Formula	Symmetry	Case	Method	Distance from the Mg atom to its nearest neighbour, Al (charge +2) [Å]
Al2SbAs	P-4m2	Mg_i, ordered alloy	DD-RSH-CAM	2.80